NdNiGa4 (Cmcm) / DFT (r2SCAN) / ρλ along the worst axis 27.5 ×10⁻¹⁶ Ω m²
Sr2Au5Zn2 (P4/mmm) / DFT (r2SCAN) / real part of the relative permittivity at 633 nm -9.3 / Im(ε) at 633 nm 14
Co5Al (Cmmm) / DFT (r2SCAN) (remark: metallic, and in good metals electrons carry most of the heat) / Wiedemann–Franz estimate of the electron thermal conductivity in PBEsol at room temperature 73 W/m·K / B/G 2.38 / longitudinal speed of sound 6.07 km s⁻¹ / transverse wave speed cT 3.15 km s⁻¹ / mean acoustic wave velocity 3.52 km s⁻¹ / characteristic Debye temperature Θ 468 K / minimum lattice contribution to the thermal conductivity 1.4 W/m·K
MnF4 (P21/c) / r²SCAN+U+rVV10 / rate of change of the band gap with pressure -8.1 meV/GPa / calculated dE_g/d ln V 0.20 eV / calculated V(∂Eg^dir/∂V) 0.17 eV / logarithmic volume derivative of the magnetic moment 0.04 / bulk modulus (K) 25.2 GPa
Ba3 Ge6 N2 O12 (P-3) / DFT (r2SCAN) / germanium electric field gradient (Vzz) -9.75 ×10²¹ V/m² / ηQ(Ge) 0.63 / magnitude of the Ge quadrupole coupling constant 46.2 MHz / highest nuclear quadrupole resonance frequency of germanium 7.45 MHz / nitrogen electric field gradient (Vzz) -5.71 ×10²¹ V/m² / ηQ(N) 0.00
ZnMoO4 (P21/c) / DFT (r2SCAN) / average electron effective mass 2.50 m₀
Ag6ClF5 (C2/m) / DFT (r2SCAN) / electron effective mass in a direction tilted 8 degrees from the perpendicular to the ab plane 0.36 m₀ / electron effective mass me* along the b direction 0.39 m₀ / me* at 8° from a 0.41 m₀
F6 K2 Na1 Pb1 (P2_1/c) / hybrid DFT (HSE06) / calculated Eg^dir 1.55 eV / calculated band gap including spin-orbit coupling 1.31 eV
C2 Mg1 Sn1 Ti4 (P-6m2) / DFT (r2SCAN) / heat of formation -0.67 eV per atom
V4Zn5 (I4/mmm) / DFT (r2SCAN) / Bader partial charge averaged over V sites 0.42 e / Bader partial charge averaged over Zn sites -0.34 e
MgTa2O6 (Pbcn) / DFT (r2SCAN) / average electron effective mass 2.50 m₀
Fe3Al5O12 (C2/m) / r²SCAN+U / nearest-neighbour Fe–O distance 1.82 Å / nearest-neighbour Al–O distance 1.83 Å